Calculations on Y3C2 (Fddd) with r²SCAN+rVV10 yield a theoretical density of 4.76 g/cm3, a formation energy ΔEcp relative to the most competing phases of 23 meV/atom, a cohesive energy of 6.11 eV atom⁻¹ and a DOS at EF of 0.03 per eV per atom.

With r²SCAN0, we obtain for Ba23Sr8PdO32 (Pmmm) (spin polarization neglected) a theoretical density of 5.87 g/cm3.

With r²SCAN, we obtain for Y2Hf2N3 (C2/m) a theoretical density of 9.03 g/cm3, a formation energy ΔEcp relative to the most competing phases of 45 meV/atom, a cohesive energy of 6.72 eV atom⁻¹ and a DOS at EF of 0.29 per eV per atom.

Calculations on SrHfO3 (Pnma) with SCAN yield a theoretical density of 7.73 g/cm3. In experiments on SrHfO3 (Pnma), the density is 7.6 g/cm³ (orthorhombic perovskite).

Calculations on Nb32AsN24 (P4/mmm) (spin polarization neglected) with r²SCAN yield a theoretical density of 8.23 g/cm3, a cohesive energy of 6.73 eV atom⁻¹ and a DOS at EF of 0.368 per eV per atom.

Calculations on Ni2SbSe2 (P6_3/mmc) with r²SCAN+rVV10 yield a theoretical density of 7.31 g/cm3, a formation energy ΔEcp relative to the most competing phases of 29 meV/atom, a cohesive energy of 3.92 eV atom⁻¹ and a DOS at EF of 0.40 per eV per atom.

Calculations on Al4SnBi2Te (I-42m) with r²SCAN+rVV10 yield a theoretical density of 5.18 g/cm3, a formation energy ΔEcp relative to the most competing phases of 55 meV/atom and a cohesive energy of 3.31 eV atom⁻¹.

With r²SCAN, we obtain for MnIrO4 (Cmmm) a theoretical density of 8.56 g/cm3, a formation energy ΔEcp relative to the most competing phases of 35 meV/atom, a cohesive energy of 5.06 eV atom⁻¹ and a DOS at EF of 0.26 per eV per atom.